First-principles data

When monoclinic Co2O4Si [P21/c] is calculated with DFT-r2SCAN, the magnetic moment is 0.0 μB/atom. When RbKHo2S4 [C2/m] is calculated with DFT-PBE, the magnetic moment is 1.0 μB/atom. When monoclinic Cd3Se4Zn [Pm] (under uniaxial strain of +2.4% in the [100] direction) is calculated with PET-OMAD-S (machine-learned potential), the energy relative to the unstrained cell is 3.314 meV/atom and the uniaxial stress, positive in tension is 1.670 GPa. When hexagonal Fe3In2Pr [P6/mmm] is calculated with DFT-PBE, the formation energy is 0.1 eV/atom.